Computed values

B-type Sm2O3 by PBE => ΔEf -3.4 eV atom⁻¹ [experiment: formation enthalpy -1815.4 kJ/mol (B-type monoclinic)]
LaIr2 (Fd-3m) by PBE0 => cell parameter a 7.672 Å [experiment: a = 7.688 Å (C15 Cu2Mg type)]
monoclinic Ba3Sr2Ti5O15 (C2/m) by PBE+D3 => calculated band gap Eg 1.8 eV [experiment: Ba0.6Sr0.4TiO3 (alloy, Pm-3m): optical gap 3.1 eV (ceramic, UV-vis absorption)]
fluorite CdF2 (Fm-3m) by revPBE+D3 => longitudinal sound speed 4.59 km/s, shear sound velocity 2.11 km/s, Debye temperature θD 288 K [experiment: longitudinal speed of sound 4.838 km/s (fluorite, 295 K, Hill average of single-crystal constants, ultrasonic pulse), transverse speed of sound 2.26 km/s (fluorite, 295 K, Hill average of single-crystal constants, ultrasonic pulse), Debye temperature 328 K]